We ran r2SCAN+rVV10 on a (210) slab of niobium ruthenium antimonide (NbRuSb) (#216) and found that its surface energy γ is 2.43 J/m^2.